Calculated properties

According to PET-OMAD-S (machine-learned potential), RbLiCaTe2 [I-4m2, no. 119] has a lowest optical phonon at the zone centre (negative if imaginary) of 34.93 cm⁻¹.

According to hybrid DFT (HSE06), MgZrNi2 [Amm2, no. 38] has a density of states within about 0.2 eV of the Fermi level of 0.558 states/eV per atom.